DFT results

[r2SCAN+rVV10] oxygen-modified NiSi(010) (initially bare, 3.5 adsorbed O/nm², Pnma indexing with b as the smallest lattice constant), cell area 1.13 nm² (remark: a rebuilt layer, which a real surface needn't reach; from a provisional projection; the starting surface has a lower form): ICOHP(O-Si), mean for added O bonded to 2 Si = -7.48 eV, ICOBI bond index of the O–Si bonds, averaged over added O with Si coordination number 2 = 0.72